When AlCl3 adsorbed on a full inhibitor layer of (dimethylamino)trimethylsilane (bound by SiMe3(NMe2) + H* → SiC3H9* + C2H7N; 2.8 per nm²) on a-SiO2 (4.1 OH/nm²) (1.45 nm² cell, gas at 10 Pa) is calculated with transition-state theory on r2SCAN+rVV10 (remark: not checked against measurements; one patch of a glass that a learned potential made; the slab has a lower form; with estimated vibrations), the log10 of the equilibrium fractional coverage by the intact molecule at 250 °C, ignoring reactions is -5.4.